ordered Hf$_{0.5}$Zr$_{0.5}$O$_{2}$ [Pc, no. 7], ($\mathrm{C_{O}}$ + $\mathrm{Sr_{Hf}}$) complex, polar orthorhombic phase, Hf and Zr in alternate (001) planes, charge -1, spin 1/2, on the O site with 2 Hf and 1 Zr at a mean 2.11 Å, about C1 symmetry, nucleus: O with 2 Hf at 2.16 to 2.46 Å and 2 Zr at 2.18 to 2.19 Å, 2.65 Å from the atom with the most spin
functional: PBEsol on HSE06 geometries
isotropic hyperfine parameter a for ¹⁷O: -13.0 MHz
A$_{dip}$(¹⁷O) (A∥ = A$_{iso}$ + 2A_dip): -4.74 MHz
¹⁷O nuclear quadrupole coupling e²Qq/h: 1.05 MHz
Voronoi atomic spin population ρ: 0.034 electrons

Rh(EtCp) adsorbed on Rh(100)
functional: r²SCAN+rVV10//rev-vdW-DF2
remark: the same calculation in rev-vdW-DF2 missed its lab check
formation energy w.r.t. Rh(s) + CH$_{4}$(g) + H$_{2}$(g): 5.90 eV

diamond (carbon), $\mathrm{Li_{C}}$, q = +1, S = 1, approx. C3v
functional: r²SCAN on HSE06 geometries
remark: may be spin-contaminated
summed spin population Σρ(C): 1.79 electrons
summed spin population Σρ(Li): 0.21 electrons

hexagonal lanthana, vanadium at the La position, total magnetic moment 3 μB for q = -1 and 4 μB for q = -2, metastable configuration at q = -1
functional: DFT (r2SCAN)
remark: it has rearranged away from the named sites; this method missed its lab check
(−/2−) double acceptor level above the valence band: 3.91 eV
(−/2−) double acceptor level below the conduction band: 0.32 eV

amorphous multicomponent oxide with In, Ga and Zn cations in a mole ratio of 1:2:1, Ga atom (bonded to 4 O and 1 H; to 4 O without the defect; 1.88 Å from the defect) at interstitial H (charge -1; as H on metal; nearest metals Zn at 1.7 Å, Ga at 1.9 Å, Zn at 2.4 Å, Ga at 2.5 Å and In at 3.4 Å)
functional: DFT (r2SCAN)
remark: not checked against measurements; a learned potential made the glass; usually not the lowest form at this charge; without the cell's charged background, about 0.2 eV higher per unit of positive charge; with the core hole its sign may differ
initial-state Ga 1s core-level binding energy shift relative to the Ga average in the defect-free film: -0.15 eV
ΔE$_{B}$(Ga 1s, initial state) with respect to the same site in the defect-free cell: -0.08 eV

amorphous GaZnO_x (Ga/Zn = 1/1), nearest metal to an H on metal at an O vacancy holding one H (charge -1; with two electrons trapped on metals)
functional: HSE06 on r²SCAN geometries
remark: such values missed their lab check; a learned potential made the glass; some sites may ionize in a larger cell; some sites aren't minima in HSE06; some sites include a lasting rearrangement of the glass
site-averaged magnitude of the ⁶⁷Zn NMR quadrupolar coupling C_Q (11 such Zn sites): 27.3 MHz
minimum absolute nuclear quadrupole coupling constant C_Q of zinc-67 among 11 sites where that atom is zinc: 16.9 MHz
maximum magnitude of the ⁶⁷Zn quadrupolar coupling constant C_Q over 11 sites where that atom is Zn: 41.5 MHz
⁶⁷Zn NQCC (C_Q) magnitude scatter (1σ, N = 11 Zn sites): 7.0 MHz

amorphous GaZnO_x (Ga/Zn = 5/1), O atom (bonded to 3 Ga; to 4 Ga without the defect; 2.25 Å from the defect) at an O vacancy (charge +2; the missing O was bonded to 3 Ga; nearest metals Ga at 2.0 Å, Ga at 2.1 Å, Ga at 2.7 Å, Ga at 2.7 Å and Zn at 3.2 Å)
functional: LAK on r²SCAN geometries
remark: such values missed their lab check; a learned potential made the glass
NQCC C_Q for ¹⁷O: 4.83 MHz

ZnO(0001) (wurtzite, hydroxylated, 5.6 bridging OH/nm²), C atom (in C3H10NOSn; bonded to 3 H and N; one of 2 alike) of the adsorbed product of the step O-SnMe(NMe2)2* + H2O → O-SnMe(NMe2)(OH)* + HNMe2 (earlier: SnMe(NMe2)3 binds at O-H and loses NMe2 as HNMe2), at a coverage of 0.92/nm²
functional: r²SCAN+rVV10
remark: the slab has an unscreened polarization field; the product may have lower forms
shortest C–H bond length: 1.09 Å
length of the longest carbon–hydrogen bond: 1.10 Å
d_C-N: 1.46 Å
height above the topmost non-hydrogen atom of the adsorbate-free surface: 1.3 Å

PtF$_{6}$ + CH$_{3}$OH → Pt(CH$_{3}$O)F$_{5}$ + HF (gas-phase protonolysis)
functional: ωB97M-V//ωB97X-D3(BJ)
Eckart tunneling correction factor for the highest transition state at 100 °C: 1
Eckart tunneling correction factor for the highest transition state at 200 °C: 1
Eckart tunneling correction factor for the highest transition state at 300 °C: 1
Eckart tunneling correction factor for the highest transition state at 400 °C: 1

sapphire (aluminum oxide), $\mathrm{C_{Al}}$, charge state -1, free-carrier scattering neglected, directionally averaged
functional: r²SCAN + T-matrix and Boltzmann transport
remark: this method missed its lab check on dopants that give free carriers; the defect's scattering is probably a little low
lattice thermal conductivity κ$_{L}$ (300 K, 1e17 defects/cm³): 39.5 W/m-K
300 K lattice thermal conductivity at a defect density of 1E18 cm-3: 39.4 W/m-K
lattice heat conductivity for 1 × 10¹⁹ defects per cubic centimeter at room temperature: 38.0 W/m-K
k$_{ph}$ (300 K, defect conc. 1e20 cm⁻³): 30.1 W/m-K
κ$_{lat}$(300 K) at a defect concentration of 1×10²¹ cm⁻³: 15.9 W/m-K

amorphous InGa$_{3}$Zn$_{2}$O$_{8}$ with an amorphous Al$_{2}$O$_{3}$ overlayer, Al atom (bonded to 5 O at 1.80 to 1.90 Å; bonded to the added O; 2.7 Å into the amorphous Al2O3 from the interface) at interstitial O (charge -2; 2.8 Å into the amorphous Al2O3 from the interface) in a stack
functional: HSE06 ΔSCF
remark: atoms' shifts narrowly missed their lab check; one small model of the interface; includes a wider rearrangement of the stack; the frozen core made Al's shifts 12% off in test molecules
Al 2p chemical shift relative to the same atom in the absence of the defect: -1.55 eV

α-cristobalite SiO2(101) with 4.9 single silanols per nm², gain peak (mostly the bend of OH bonded to Si) in the infrared difference spectrum (after less before, reacting groups only, field normal to the surface, 20 cm-1 line width) of the step O-H* + Hf(OEt)4 → O-Hf(OEt)3* + EtOH, 1.6 nm² cell
functional: r²SCAN+rVV10
remark: not checked against measurements; the product may have lower forms
IR intensity increase ΔI per cell, as one line of the same peak height: 6.8 km/mol

amorphous InZnO_x (In/Zn = 5/1), 18 non-hydroxyl O atoms (those within 4 Å of the defect) at an O vacancy holding two H (charge +2; as one H on metal and a hydroxyl; the missing O was bonded to 2 In and 1 Zn; nearest metals Zn at 1.9 Å, In at 2.3 Å, In at 2.5 Å, Zn at 2.7 Å and In at 3.4 Å)
functional: DFT (r2SCAN)
remark: not checked against measurements; a learned potential made the glass; without the cell's charged background, about 0.2 eV higher per unit of positive charge
mean initial-state chemical shift in O 1s binding energy with respect to the same sites in the defect-free host: 0.07 eV

interstitial Si near the interface of Si4O5N2 on Si(001), 1.6 Å into the Si from interface 1, bonded to 1 N + 1 O + 1 Si at charge +2, bonded to 2 Si at charge -1
functional: TASK
remark: one site in one model; shallow levels aren't counted; the defect moves or rebonds away from this site
stable charge state throughout the Si band gap: 0.00 e

ZrSiO4 [I41/amd], vacancy of O next to interstitial H, charge 0, spin 1/2, about Cs symmetry, nucleus: Si with 1 H at 1.47 Å and 3 O at 1.61 to 1.62 Å, 3.2 Å from the atom with the most spin
functional: hybrid DFT (HSE06)
remark: this charge is never the stable one; the isotropic part lacks core polarization
²⁹Si HFC A$_{xx}$ (principal value of smallest magnitude): -220 MHz
middle principal silicon-29 HFC value by magnitude: -221 MHz
largest-magnitude principal value of the ²⁹Si hyperfine tensor: -238 MHz

SiH3 adsorbed on Si-terminated CoSi2(111) precovered with 3.4 (EtCp) per nm², 1.49 nm² cell
functional: optB88-vdW//rev-vdW-DF2
remark: the same calculation in rev-vdW-DF2 missed its lab check on clean surfaces; the surface itself rearranges; the layer has a lower arrangement that the search missed; the clean surface's cell may differ in width
adsorption energy difference from the bare surface (positive if weaker): -0.10 eV